DFT (r2SCAN) gives a Zn atom (bonded to 4 O; 3.97 Å from the defect) at interstitial H (charge -1; as a hydroxyl; nearest metals Ga at 2.5 Å, Zn at 2.7 Å, Ga at 2.8 Å, Zn at 2.9 Å and In at 2.9 Å) in amorphous indium gallium zinc oxide with an atomic ratio of In:Ga:Zn = 1:3:6 (remark: such values missed their lab check; a learned potential made the glass; metals trap two of the electrons, and in HSE06 such forms are almost never as stable as charge +1; includes a lasting rearrangement of the glass; the sign means little, as η is near 1) a quadrupole coupling C_Q of ⁶⁷Zn of -9.9 MHz and a field-gradient asymmetry η of 0.93.